Simulation summary

Q: What does r²SCAN give for Fe3Pt [P2/m] (remark: doubtful: it includes the strain energy of another functional's geometry)?
A: The ΔE_f is -0.13 eV per atom.

Task: estimate the PET-MAD-S 1.6 (machine-learned potential) result for RbLiPb2S3 [Cm] (remark: doubtful: it relaxed to a cell whose proportions differ from the given one's by over 8%).
Answer: ΔE_f -0.97 eV per atom